Computed values

Q: What does r2SCAN give for Ba2ScIr2O2 (I4/mmm)?
A: The B_0 is 84 GPa.

Q: What does r2SCAN give for LiFePt₂ (P4/mmm)?
A: The ρ is 13.94 g/cm3, the E_compound − E_competing phases is 72 meV/atom, the cohesive energy of the solid is 4.84 eV atom⁻¹ and the density of states at the Fermi level is 0.39 per eV per atom.

Q: What does r2SCAN give for RePt₂ (P3̄m1)?
A: The magnetic moment is 0.0 μB per atom.

Task: estimate the HSE06 result for AgAu₂Al₃O₆ (Cmcm).
Answer: theoretical minimum direct band gap 2.23 eV and theoretical E_g^SOC 2.13 eV